DFT results

formula  space group  case  theory  remark  ΔEf relative to the most stable Rh site (Mo-rich limit set by E_f = 0 for a native defect) [eV]  ΔEf relative to the most stable Rh site (Si-rich limit set by E_f = 0 for a native defect) [eV]  relative formation energy of Rh (most stable site = 0) at chemical potentials midway between the two limits [eV]
MoSi2  I4/mmm  Rh_Si  RPBE  not checked against measurements  0.00  6.02  2.00